Computed values

compound  space group  method  calculated min. direct gap [eV]
tetragonal Ag1 As1 Na2 S4  I-4, No. 82  TASK  1.984